First-principles data

Within transition-state theory with Eckart tunneling on r2SCAN-D4//ωB97X-D3(BJ), the metathesis reaction MoO2Br2 + Al(CH3)3 → MoO2(CH3)Br + Al(CH3)2Br in the gas phase (remark: not checked against measurements; overstated, as the saddle lies below the reactants) is found to have a log10 of the high-pressure-limit rate constant (cm³ molecule⁻¹ s⁻¹) at 100 °C of -10.0, a log10 of the high-pressure-limit rate constant (cm³ molecule⁻¹ s⁻¹) at 200 °C of -11.0, a log10 of the high-pressure-limit rate constant (cm³ molecule⁻¹ s⁻¹) at 300 °C of -11.7 and a log10 of the high-pressure-limit rate constant (cm³ molecule⁻¹ s⁻¹) at 400 °C of -12.2. the gas-phase formation of SiHCl2OOH and H2 from SiH2Cl2 and H2O2 by protonolysis was studied in transition-state theory with Eckart tunneling on PBE0-D3(BJ)//ωB97X-D3(BJ) (remark: the same calculation in ωB97M-V missed its lab check on rates), where its log10 of the high-pressure-limit rate constant (cm³ molecule⁻¹ s⁻¹) at 100 °C equals -30.8, its log10 of the high-pressure-limit rate constant (cm³ molecule⁻¹ s⁻¹) at 200 °C equals -27.4, its log10 of the high-pressure-limit rate constant (cm³ molecule⁻¹ s⁻¹) at 300 °C equals -25.1 and its log10 of the high-pressure-limit rate constant (cm³ molecule⁻¹ s⁻¹) at 400 °C equals -23.5. the metathesis reaction SiH3N(CH3)2 + SiH2I2 → SiH3I + SiH2IN(CH3)2 in the gas phase was studied in transition-state theory with Eckart tunneling on CCSD(T)//ωB97X-D3(BJ) (remark: not checked against measurements; its basis overbinds saddles with such heavy atoms, so the barrier is probably too low), where its log10 of the high-pressure-limit rate constant (cm³ molecule⁻¹ s⁻¹) at 100 °C equals -23.0, its log10 of the high-pressure-limit rate constant (cm³ molecule⁻¹ s⁻¹) at 200 °C equals -21.5, its log10 of the high-pressure-limit rate constant (cm³ molecule⁻¹ s⁻¹) at 300 °C equals -20.5 and its log10 of the high-pressure-limit rate constant (cm³ molecule⁻¹ s⁻¹) at 400 °C equals -19.8. the gas-phase silylation SiH3N(CH3)2 + SiH4 → Si2H6 + HN(CH3)2 was studied in transition-state theory with Eckart tunneling on CCSD(T)//ωB97X-D3(BJ) (remark: not checked against measurements), where its log10 of the high-pressure-limit rate constant (cm³ molecule⁻¹ s⁻¹) at 100 °C equals -38.0, its log10 of the high-pressure-limit rate constant (cm³ molecule⁻¹ s⁻¹) at 200 °C equals -32.7, its log10 of the high-pressure-limit rate constant (cm³ molecule⁻¹ s⁻¹) at 300 °C equals -29.1 and its log10 of the high-pressure-limit rate constant (cm³ molecule⁻¹ s⁻¹) at 400 °C equals -26.6. the gas-phase reaction Ru(chd)(CO)2 + B(OH)(OSiH3)2 → RuH(OB(OSiH3)2)(chd)(CO)2 (second reactant: a molecular model of boron's hydroxyl; surface modeled: silica; chd: 1,3-cyclohexadiene) was studied in transition-state theory with Eckart tunneling on PW6B95-D3(BJ)//ωB97X-D3(BJ) (remark: not checked against measurements), where its log10 of the high-pressure-limit rate constant (cm³ molecule⁻¹ s⁻¹) at 100 °C equals -27.8, its log10 of the high-pressure-limit rate constant (cm³ molecule⁻¹ s⁻¹) at 200 °C equals -25.5, its log10 of the high-pressure-limit rate constant (cm³ molecule⁻¹ s⁻¹) at 300 °C equals -23.9 and its log10 of the high-pressure-limit rate constant (cm³ molecule⁻¹ s⁻¹) at 400 °C equals -22.7. the gas-phase reaction RuCp2 + Si(OH)3(Si(OH)3) → Ru(Si(OH)3)Cp + Si(OH)3(cyclo[CHCHCHCHCH]) (second reactant: a molecular model of an oxygen vacancy, which is an Si-Si bond; surface modeled: silica) was studied in transition-state theory with Eckart tunneling on PW6B95-D3(BJ)//ωB97X-D3(BJ) (remark: not checked against measurements; in ωB97M-V at 300 °C it's limited by the products' separation, so only an upper bound; the new group bends back onto the metal, which a surface may not allow), where its log10 of the high-pressure-limit rate constant (cm³ molecule⁻¹ s⁻¹) at 100 °C equals -47.3, its log10 of the high-pressure-limit rate constant (cm³ molecule⁻¹ s⁻¹) at 200 °C equals -38.8, its log10 of the high-pressure-limit rate constant (cm³ molecule⁻¹ s⁻¹) at 300 °C equals -33.3 and its log10 of the high-pressure-limit rate constant (cm³ molecule⁻¹ s⁻¹) at 400 °C equals -29.5. the metathesis reaction IrF6 + BCl3 → IrClF5 + BCl2F in the gas phase was studied in transition-state theory with Eckart tunneling on ωB97M-V//ωB97X-D3(BJ) (remark: not checked against measurements; strong spin-orbit coupling is left out), where its log10 of the high-pressure-limit rate constant (cm³ molecule⁻¹ s⁻¹) at 100 °C equals -20.9, its log10 of the high-pressure-limit rate constant (cm³ molecule⁻¹ s⁻¹) at 200 °C equals -19.4, its log10 of the high-pressure-limit rate constant (cm³ molecule⁻¹ s⁻¹) at 300 °C equals -18.3 and its log10 of the high-pressure-limit rate constant (cm³ molecule⁻¹ s⁻¹) at 400 °C equals -17.6. the gas-phase reaction MoOCl4 + Si(OH)2(OSiH3)2 → Mo(OSi(OH)(OSiH3)2)(OH)Cl4 (second reactant: a molecular model of a geminal silanol; surface modeled: silica) was studied in transition-state theory with Eckart tunneling on PW6B95-D3(BJ)//ωB97X-D3(BJ) (ωB97X-V for some structures) (remark: not checked against measurements), where its log10 of the high-pressure-limit rate constant (cm³ molecule⁻¹ s⁻¹) at 100 °C equals -28.0, its log10 of the high-pressure-limit rate constant (cm³ molecule⁻¹ s⁻¹) at 200 °C equals -25.6, its log10 of the high-pressure-limit rate constant (cm³ molecule⁻¹ s⁻¹) at 300 °C equals -24.1 and its log10 of the high-pressure-limit rate constant (cm³ molecule⁻¹ s⁻¹) at 400 °C equals -22.9.